Simulation summary

compound & symmetry & method & formation energy from the elements [eV/atom] \\
\hline
GaAl3B2Sb6 & P3m1 & PET-OMAD-S (machine-learned potential) & 0.18 \\
Cd2Sn2NAs3 & C2 & PET-OMat-S+D3(BJ) (machine-learned potential) & 0.03 \\